Within harmonic transition-state theory on optB88-vdW//rev-vdW-DF2, CH3CH2CH2* → CH3CH2CH* + H* on Rh(100) (remark: the same calculation in rev-vdW-DF2 missed its lab check on barriers) is found to have a log10 of the rate constant of the forward reaction in s⁻¹ at 200 °C of 10.8, a log10 of the rate constant of the forward reaction in s⁻¹ at 300 °C of 11.2, a log10 of the rate constant of the forward reaction in s⁻¹ at 400 °C of 11.5 and a 300 °C reverse rate constant per site at unit coverages, log10(k/s⁻¹) of 8.0.

Within harmonic transition-state theory on RPBE//rev-vdW-DF2, the surface reaction SiH4(ads) → SiH3(ads) + H(ads) on Ni/Si-terminated NiSi(111) initially covered with PF3 at 2.6 per nm² (surface cell area 1.16 nm²) (remark: the reactant is unbound in this method, so this means little) is found to have a log10 of the rate constant of the forward reaction in s⁻¹ at 200 °C of 8.9, a log10 of the rate constant of the forward reaction in s⁻¹ at 300 °C of 9.3 and a log10 of the rate constant of the forward reaction in s⁻¹ at 400 °C of 9.7.

the reaction Ru(Me-amd)2(CO)2* → Ru(Me-amd)2(CO)* + CO* on Ru(0001) precovered with 5.7 NH per nm² (1.59 nm² cell, Me-amd: N,N'-dimethylacetamidinate) was studied in harmonic transition-state theory on optB88-vdW//rev-vdW-DF2 (remark: the same calculation in rev-vdW-DF2 missed its lab check on clean surfaces' barriers; may be too fast, as any rise to the separated fragments isn't counted), where its log10 of the rate constant of the forward reaction in s⁻¹ at 200 °C equals 10.9, its log10 of the rate constant of the forward reaction in s⁻¹ at 300 °C equals 11.3, its log10 of the rate constant of the forward reaction in s⁻¹ at 400 °C equals 11.6 and its common logarithm of the reaction probability per surface collision from the gas phase at 300 °C, layer blocking not included equals 0.0.

Within harmonic transition-state theory on r2SCAN+rVV10//rev-vdW-DF2, the step Ir(acac)(CO)2* → Ir(CH3C(O)CC(CH3)O)(CO)2* + H* on the (211) surface of iridium precovered with 7.7 NH species per square nanometre (1.82 nm² cell, acac: acetylacetonate) (remark: the same calculation in rev-vdW-DF2 missed its lab check on clean surfaces' barriers; it may split as it lands; the barrier may be far too high, as the path may not begin at the reactant's lowest pose; may be too fast, as any rise to the separated fragments isn't counted) is found to have a log10 of the rate constant of the forward reaction in s⁻¹ at 200 °C of 7.9, a log10 of the rate constant of the forward reaction in s⁻¹ at 300 °C of 9.0 and a log10 of the rate constant of the forward reaction in s⁻¹ at 400 °C of 9.8.

the elementary step CH2CCHCHCHCHCC* → CCHCHCHCHCC* + CH2* over Al/Cu-terminated CuAl2(101) (θ phase) was studied in harmonic transition-state theory on optB88-vdW//rev-vdW-DF2 (remark: the same calculation in rev-vdW-DF2 missed its lab check on barriers; a much lower path may exist), where its log10 of the rate constant of the forward reaction in s⁻¹ at 200 °C equals -2.9, its log10 of the rate constant of the forward reaction in s⁻¹ at 300 °C equals 0.2, its log10 of the rate constant of the forward reaction in s⁻¹ at 400 °C equals 2.3 and its 300 °C reverse rate constant per site at unit coverages, log10(k/s⁻¹) equals 3.6.

Within harmonic transition-state theory on r2SCAN+rVV10//rev-vdW-DF2, the dissociation of adsorbed Mo(CH2CHCHCH2)3 into adsorbed Mo(CH2CHCHCH2)2(CH2CHCCH2) and H on CO-precovered Mo(110) (9.1 CO per nm²) (surface cell area 1.75 nm²) (remark: the same calculation in rev-vdW-DF2 missed its lab check on clean surfaces' barriers; the program warned about an electronic state; includes a transfer of charge that depends on the cell, and is probably overstated; may be too fast, as any rise to the separated fragments isn't counted) is found to have a log10 of the rate constant of the forward reaction in s⁻¹ at 200 °C of 4.7, a log10 of the rate constant of the forward reaction in s⁻¹ at 300 °C of 5.8 and a log10 of the rate constant of the forward reaction in s⁻¹ at 400 °C of 6.6.

Within harmonic transition-state theory on RPBE//rev-vdW-DF2, the reaction Al(N(CH3)2)3* → Al(N(CH3)2)2* + N(CH3)2* on Al-terminated RuAl(100) precovered with 1.9 (EtCp) per nm² (surface cell area 1.61 nm²) (remark: the layer rearranges into a higher form than its reference, and a lower one may exist; the layer has a lower arrangement that the search missed; the search may have missed a lower arrangement of the layer; may be too fast, as any rise to the separated fragments isn't counted; the reactant is unbound in this method, so this means little) is found to have a log10 of the rate constant of the forward reaction in s⁻¹ at 200 °C of 6.3, a log10 of the rate constant of the forward reaction in s⁻¹ at 300 °C of 7.6 and a log10 of the rate constant of the forward reaction in s⁻¹ at 400 °C of 8.4.

the elementary step SiBrCl2* + * → SiBrCl* + Cl* on Mo5Si3(110) with Si termination was studied in harmonic transition-state theory on RPBE//rev-vdW-DF2, where its log10 of the rate constant of the forward reaction in s⁻¹ at 200 °C equals 10.9, its log10 of the rate constant of the forward reaction in s⁻¹ at 300 °C equals 11.2, its log10 of the rate constant of the forward reaction in s⁻¹ at 400 °C equals 11.5 and its 300 °C reverse rate constant per site at unit coverages, log10(k/s⁻¹) equals 3.8.

Within harmonic transition-state theory on optB88-vdW//rev-vdW-DF2, AlClF* → AlF* + Cl* over the clean Al-terminated D023-ZrAl3(110) surface (remark: the same calculation in rev-vdW-DF2 missed its lab check on barriers) is found to have a log10 of the rate constant of the forward reaction in s⁻¹ at 200 °C of 8.8, a log10 of the rate constant of the forward reaction in s⁻¹ at 300 °C of 9.6, a log10 of the rate constant of the forward reaction in s⁻¹ at 400 °C of 10.1 and a 300 °C reverse rate constant per site at unit coverages, log10(k/s⁻¹) of 11.5.

Within harmonic transition-state theory on optB88-vdW//rev-vdW-DF2, the reaction Si3H8* + Cl* → SiH3SiH2SiH2* + HCl* on Si/Ti-terminated C54-TiSi2(131) (axes a < b < c) (remark: the same calculation in rev-vdW-DF2 missed its lab check on barriers; close to its periodic image, so may depend on the cell's size; a reactant or product has no intact minimum) is found to have a common logarithm of the rate constant of the forward reaction in s⁻¹ per site, at 200 °C and unit coverages of -10.1, a common logarithm of the rate constant of the forward reaction in s⁻¹ per site, at 300 °C and unit coverages of -6.1 and a common logarithm of the rate constant of the forward reaction in s⁻¹ per site, at 400 °C and unit coverages of -3.2.